Calculated properties

(0 1 0)-oriented LuSeO₃F surface [P2₁/m], 10.3 Å film | r2SCAN+D4 | ionization potential 6.96 eV
Fe₄TaHf₅ [P4/mmm] | DFT (PBEsol) | lowest optical phonon at the zone centre (negative if imaginary) 41.92 cm⁻¹
InSbSe [Pm], 2D sheet, 4 layers | PBEsol+D3 (remark: doubtful) | electron affinity 3.77 eV
ZrS₃ [P2₁/m] | DD-r2SCANH | calculated widest gap near the Fermi level 2.236 eV | calculated gap between filled and empty levels 2.236 eV [expt.: optical gap = 2.17 eV (monoclinic, single crystal, optical transmission)]
(1 0 0)-oriented HgCd₂Se₂Te surface [Imm2], 11.0 Å film | HSE12+SOC (remark: doubtful: it includes the strain energy of another functional's geometry) | surface energy 0.23 J/m²
LaZnSbS [R-3m], Sc substituting for La, 1 in 8 | HSEsol | calculated widest gap near the Fermi level 0.374 eV | calculated gap between filled and empty levels 0.374 eV
(1 1 0)-oriented InAgAu surface [I4mm], 10.1 Å film | HISS+SOC | calculated band gap 0.00 eV
SrV2O6 [C2/m], (010) surface, 5.4 Å film | HSE06 hybrid DFT (remark: doubtful: it includes the strain energy of another functional's geometry) | surface energy 0.48 J/m²
CaMgTaN3 [P21/m] | DFT (PBEsol) | energy of formation -1.27 eV per atom
(0 0 1)-oriented RuV₁₁ surface [Immm], 18.7 Å film | HSE06 hybrid DFT | calculated band gap 0.00 eV
TaIrNiZn [I-4m2] | MVS | density of states within about 0.2 eV of the Fermi level 0.282 states/eV per atom | mean Fermi velocity 2.517 10⁵ m/s
RuMnCaSi₂ [I-4m2], Si-site Ga, 1 in 10 | HSE06 hybrid DFT | density of states within about 0.4 eV of the Fermi level 0.348 states/eV per atom | spin polarisation near the Fermi level -15.46 % | net spin moment of the cell 15.43 μB | largest spin moment on one atom 3.800 μB